{"compound": "Rh", "space_group": "Fm3̄m", "system": "non-close-packed step running along [112̄] on the (111) surface, unreconstructed, one layer high, from the vicinal (243) surface with terraces 8.0 Å wide", "method": "DFT-PBEsol", "reduction in step energy per period due to relaxation [meV]": 150, "additional missing neighbours per period along the step compared with the terraces (within 3.20 Å)": 4, "period along the step edge [Å]": 4.62, "height difference between adjacent terraces [Å]": 2.18}
{"compound": "RuAl", "space_group": "Pm-3m", "system": "step along [1-11] on the (110) surface, unreconstructed, one layer high, from the vicinal (4 3 -1) surface with terraces 8.5 Å wide", "method": "DFT-PBEsol", "reduction in step energy per period due to relaxation [meV]": 190, "additional missing neighbours per period along the step compared with the terraces (within 3.09 Å)": 4, "period along the step edge [Å]": 5.16, "height difference between adjacent terraces [Å]": 2.11}
{"compound": "Ta", "space_group": "Im3̄m", "system": "surface step with line direction [11̄0] on the (110) plane, unreconstructed, one layer high, from the vicinal (7 7 -2) surface with terraces 11.5 Å wide", "method": "DFT-PBEsol", "reduction in step energy per period due to relaxation [meV]": 376, "additional missing neighbours per period along the step compared with the terraces (within 3.41 Å)": 4, "period along the step edge [Å]": 4.64, "height difference between adjacent terraces [Å]": 2.32}
{"compound": "W", "space_group": "Im3̄m", "system": "surface step with line direction [001] on the (110) plane, unreconstructed, one layer high, from the vicinal (210) surface with terraces 6.7 Å wide", "method": "DFT-PBEsol", "reduction in step energy per period due to relaxation [meV]": 233, "additional missing neighbours per period along the step compared with the terraces (within 3.28 Å)": 2, "period along the step edge [Å]": 3.16, "height difference between adjacent terraces [Å]": 2.23}
{"compound": "Ru", "space_group": "P6₃/mmc", "system": "non-close-packed step running along [11̄00] on the (0001) surface, unreconstructed, one layer high, from the vicinal (1 1 -2 11) surface with terraces 7.4 Å wide, mean of two alternating steps", "method": "DFT-PBEsol", "reduction in step energy per period due to relaxation [meV]": 196, "additional missing neighbours per period along the step compared with the terraces (within 3.15 Å)": 4, "period along the step edge [Å]": 4.65, "height difference between adjacent terraces [Å]": 2.12}
{"compound": "CoSi2", "system": "A step (close-packed, with a square microfacet) on the (111) surface, fluorite structure, unreconstructed, terrace ending in a whole Si-Co-Si layer, one layer high, from the vicinal (112) surface with terraces 8.7 Å wide, lowest-energy edge termination in PBEsol at midway chemical potentials, whose least coordinated atom is Si with 5 neighbours, with 1 more Si atom per period than the crystal and its terraces would have", "method": "DFT-PBEsol", "reduction in step energy per period due to relaxation [meV]": 106, "additional missing neighbours per period along the step compared with the terraces (within 2.76 Å)": 2.67, "period along the step edge [Å]": 3.76, "height difference between adjacent terraces [Å]": 3.07}
{"compound": "Cu", "space_group": "Fm3̄m", "system": "surface step with line direction [11̄2] on the (110) plane, unreconstructed, one layer high, from the vicinal (5 3 -1) surface with terraces 4.1 Å wide", "method": "DFT-PBEsol", "reduction in step energy per period due to relaxation [meV]": 12, "additional missing neighbours per period along the step compared with the terraces (within 3.03 Å)": 1, "period along the step edge [Å]": 4.37, "height difference between adjacent terraces [Å]": 1.26}
{"compound": "Mo", "space_group": "Im3̄m", "system": "surface step with line direction [1̄11] on the (211) plane, unreconstructed, one layer high, from the vicinal (312) surface with terraces 6.6 Å wide", "method": "DFT-PBEsol", "reduction in step energy per period due to relaxation [meV]": -66, "additional missing neighbours per period along the step compared with the terraces (within 3.25 Å)": 0.0, "period along the step edge [Å]": 2.71, "height difference between adjacent terraces [Å]": 1.28}